Calculated properties

According to RPBE//r2SCAN+rVV10, the removal of one surface atom as H2O(g) on HBr-adsorbed α-quartz SiO₂(0001) (1.4 molecules/nm², initially bare with Si–O–Si termination) (1.44 nm² cell) (remark: not checked against measurements; a rebuilt layer, which a real surface needn't reach; an upper bound) has a minimum removal energy over the sites sampled, any ligands coming from the surface of 5.14 eV.

According to transition-state theory on PBE0-D3(BJ) with Lindemann falloff, the gas-phase reaction Zn(C2H5)Cl → ZnHCl + C2H4 (remark: the same calculation in ωB97M-V missed its lab check on main-group rates) has a log10 of the first-order rate constant in s⁻¹ at 300 °C under 100 Pa of N₂ of -6.9.

According to r2SCAN+rVV10, a metal–ferroelectric–metal stack (P4mm BaTiO₃ (001) film, RuO₂ (110) electrodes with O termination, short-circuited) (11 cation planes thick, ending in BaO, rutile RuO2 strained to fit the film, single domain) (remark: not checked against measurements; an interface reacted) has an out-of-plane polarization of the mid-film structure, evaluated at zero field of 23.8 μC/cm² and an out-of-plane strain at the film center relative to bulk with the same in-plane lattice parameters of -0.7 %.

At the LAK on r2SCAN geometries level, a Ga atom (bonded to 4 O; 3.69 Å from the defect) at an O vacancy holding one H (charge +1; as H on metal; the missing O was bonded to 3 In and 1 Zn; nearest metals In at 1.8 Å, In at 2.5 Å, In at 2.8 Å, In at 2.9 Å and Zn at 3.0 Å) in low-density amorphous InGaZnO₄ (5.53 g/cm³) (remark: such values missed their lab check; a learned potential made the glass) shows a ⁷¹Ga quadrupolar coupling constant C_Q of 23.7 MHz.

At the PBEsol ΔSCF on HSE06 geometries level, an Al atom (bonded to 5 O at 1.81 to 1.97 Å; 2.3 Å into the amorphous Al2O3 from the interface) in a stack of orthorhombic HfO₂(100)/amorphous Al₂O₃ stack (remark: atoms' shifts narrowly missed their lab check; one small model of the interface; the frozen core made Al's shifts 12% off in test molecules) shows an Al 2p XPS peak shift towards higher binding energy from the average position inside the amorphous Al₂O₃ of 0.49 eV, an initial-state (IS) term of the Al 2p core-level shift (CLS) with the mean line inside the amorphous Al₂O₃ taken as zero of 0.61 eV and a screening contribution to the Al 2p binding energy shift relative to the average in the amorphous Al₂O₃ interior of -0.12 eV.

According to DD-PBE0 on HSE06 geometries, an oxygen–hafnium divacancy (Va_{O}–Va_{Hf}) in monoclinic ordered Hf₀.₅Zr₀.₅O₂ (Pc) (polar orthorhombic phase, Hf and Zr in alternate (001) planes, charge -3, spin 1/2, on the O site with 2 Hf and 1 Zr at a mean 2.11 Å, about C1 symmetry, nucleus: Zr with 7 O at 2.04 to 2.28 Å, 3.55 Å from the atom with the most spin) (remark: hardly checked against measurements for such a metal; much of the isotropic part may be the PAW potential's error; the isotropic part is numerically unsure by about 3 MHz; the orbital term is left out, and may be large; the isotropic part lacks core polarization) has an a_iso(⁹¹Zr) of -17.9 MHz.

According to r2SCAN+rVV10, a neutral Ge atom on Si's site in biaxially strained (+1.5%) clean Si(001)-(2×1) (2.44 nm² cell) has a mean Ge–host bond length ⟨d⟩ at a site in the outermost atomic layer of 2.47 Å, an average bond length between Ge in the second atomic layer and its host neighbors of 2.43 Å, a mean length of the Ge atom's bonds to the host (in the third atomic layer (between the dimer rows)) of 2.44 Å, a mean length of the Ge atom's bonds to the host (in the third atomic layer (under a dimer row)) of 2.42 Å, a mean length of the Ge atom's bonds to the host (in the fourth atomic layer (between the dimer rows)) of 2.43 Å and a mean length of the Ge atom's bonds to the host (in the fourth atomic layer (under a dimer row)) of 2.39 Å.

At the DFT-LDA level, Na and Ga co-doped wurtzite ZnO (25% and 25% of cation sites, respectively) (stress-free, one quasi-random Zn24Na12Ga12O48 cell, uniform polarization reversal through the layered hexagonal structure) (remark: not checked against measurements) shows a barrier height for polarization switching of 52.8 meV per formula unit, an E_reversed − E_initial (dopants fixed in place) of -3.4 meV per formula unit and a spontaneous polarization Ps (half the switched charge along c) of 80.8 μC/cm².

At the DFT (r2SCAN) level, cubic Ge (Fd3̄m) shows a lattice parameter along the a axis of 5.681 Å.

According to r2SCAN-D4//ωB97X-D3(BJ), the gas-phase dissociative electron attachment e⁻ + Fe(CO)4(NH3) → Fe(CO)4⁻ + NH3 (remark: not checked against measurements; the double hybrid and the other functionals disagree) has a minimum energy thermochemically required for the reaction at 0 K of -1.45 eV.

According to optB86b-vdW on r2SCAN geometries, a Pd substitutional on Al (Pd_{Al}) in tetragonal CuAl₂ (I4/mcm) (remark: not checked against measurements) has a solution energy of Pd relative to bulk Pd and bulk Al of -0.50 eV.

At the r2SCAN+rVV10 with HSE06 band edges level, an As substitutional on Ge (As_{Ge}) in cristobalite-like GeSe₂ (I4̄2d) (in the growth that favours it most, with chemical potentials relative to the elements of -0.34 eV for As and -0.9 eV for Ge) (remark: not checked against measurements) shows an E_f(q = +1, EF = E_VBM) of -0.07 eV, an E_f(q = 0, EF = E_VBM) of 0.97 eV, an E_f(q = -1, EF = E_VBM) of 2.11 eV and a formation energy with the Fermi level at midgap of 0.92 eV.